{"compound": "NaLaTe2", "space_group": "R-3m, No. 166", "method": "DFT-PBEsol", "average electron effective mass [mₑ]": 0.47}
{"compound": "Al4GaN3O3", "space_group": "Pmm2, No. 25", "method": "DFT (r2SCAN)", "average electron effective mass [mₑ]": 0.35}
{"compound": "half-Heusler VCoGe", "method": "DFT (r2SCAN)", "average electron effective mass [mₑ]": 0.44}
{"compound": "KLuO2", "space_group": "P63/mmc", "method": "DFT-PBEsol", "average electron effective mass [mₑ]": 0.39}
{"compound": "RbAgSi2", "space_group": "P4/mmm, No. 123", "method": "DFT (r2SCAN)", "average electron effective mass [mₑ]": 0.52}
{"compound": "Ga3AlAs3Sb", "space_group": "Amm2, No. 38", "method": "AK13", "average electron effective mass [mₑ]": 0.14}
{"compound": "Rb4H3Cl", "space_group": "Pm-3m, No. 221", "method": "DFT-PBEsol", "average electron effective mass [mₑ]": 0.48}
{"compound": "NaAgF2", "space_group": "P63/mmc", "method": "optB88-vdW", "average electron effective mass [mₑ]": 0.55}
{"compound": "AgAu2TeSe3Cl", "space_group": "Cm, No. 8", "method": "DFT (r2SCAN)", "remark": "doubtful", "average electron effective mass [mₑ]": 0.87}
{"compound": "KAg2Cl3", "space_group": "Immm, No. 71", "method": "GAM", "average electron effective mass [mₑ]": 0.40}
{"compound": "Cd2SnSiAs4", "space_group": "I-4", "method": "r²SCAN+D3(BJ)-ATM", "average electron effective mass [mₑ]": 0.05}
{"compound": "SrGe2BrCl5", "space_group": "Cm", "method": "SCAN+rVV10", "remark": "doubtful", "average electron effective mass [mₑ]": 0.80}
{"compound": "CdYAsSe", "space_group": "R3m, No. 160", "method": "LMBJ", "average electron effective mass [mₑ]": 0.26}
{"compound": "Al3P2As", "space_group": "P-4m2, No. 115", "method": "SCAN", "remark": "doubtful", "average electron effective mass [mₑ]": 0.33}
{"compound": "KYF4", "space_group": "P4/mmm, No. 123", "method": "DFT-PBEsol", "average electron effective mass [mₑ]": 0.65}
{"compound": "LuZrSbO6", "space_group": "P312, No. 149", "method": "DFT (r2SCAN)", "average electron effective mass [mₑ]": 0.49}
{"compound": "GaAl2B2P5", "space_group": "R3m, No. 160", "method": "mTASK", "remark": "doubtful", "average electron effective mass [mₑ]": 0.38}
{"compound": "Mg2Cd2Se3Te", "space_group": "Pm, No. 6", "method": "SG4", "average electron effective mass [mₑ]": 0.12}
{"compound": "GaAlBAs3", "space_group": "Imm2, No. 44", "method": "DFT (r2SCAN)", "remark": "doubtful", "average electron effective mass [mₑ]": 0.18}
{"compound": "Sr3PCl3", "space_group": "Pm-3m, No. 221", "method": "DFT-PBEsol", "average electron effective mass [mₑ]": 0.41}
{"compound": "Mg2Si2P2SbAs", "space_group": "P1, No. 1", "method": "r²SCAN+D4", "average electron effective mass [mₑ]": 0.31}
{"compound": "LuAuSSe", "space_group": "R-3m", "method": "r²SCAN+D4", "average electron effective mass [mₑ]": 0.26}
{"compound": "BeCd3STe3", "space_group": "R3m, No. 160", "method": "PBEsol+U", "average electron effective mass [mₑ]": 0.09}
{"compound": "Cd3Al3SbAs2Se3", "space_group": "Cm, No. 8", "method": "DFT (r2SCAN)", "average electron effective mass [mₑ]": 0.12}
{"compound": "CaGaAlS4", "space_group": "P4/nbm, No. 125", "method": "HLE16", "average electron effective mass [mₑ]": 0.43}
{"compound": "Ca4Sc4Ga2O13", "space_group": "I-42m, No. 121", "method": "DFT (r2SCAN)", "average electron effective mass [mₑ]": 0.50}
{"compound": "NaYBi2O6", "space_group": "R3", "method": "AK13", "remark": "doubtful", "average electron effective mass [mₑ]": 0.72}
{"compound": "Ag4Ti2SeSTe4", "space_group": "Cm, No. 8", "method": "BEEF-vdW", "average electron effective mass [mₑ]": 0.60}
{"compound": "SrSnWO6", "space_group": "P312, No. 149", "method": "vdW-DF2", "average electron effective mass [mₑ]": 0.63}
{"compound": "Cd3WN4", "space_group": "I-42m, No. 121", "method": "hybrid DFT (HSE06)", "average electron effective mass [mₑ]": 0.69}
{"compound": "Cd6SeTe5", "space_group": "R3, No. 146", "method": "hybrid DFT (HSE06)", "average electron effective mass [mₑ]": 0.10}
{"compound": "Zn2Al2S2Se3", "space_group": "P-3m1", "method": "r²SCAN+D3(BJ)", "average electron effective mass [mₑ]": 0.30}